DFT results

PET-MAD-S 1.6 (machine-learned potential) predicts that RhSiS (space group #14) has a volume per atom of 15.6 Å³/atom.
r²SCAN predicts that CaTiIrAl (space group #216) has a volume per atom of 16.8 Å³/atom.